{"compound": "gaseous La(NMe2)3⁺", "system": "doublet, cation of: tris(dimethylamido)lanthanum", "method": "ωB97X-D3(BJ)", "shortest central atom–ligand distance d(La–N) [Å]": 2.223, "largest La–N separation between centre and ligand [Å]": 2.596, "smallest N–La–N valence angle [°]": 95, "maximum N–La–N valence angle [°]": 116}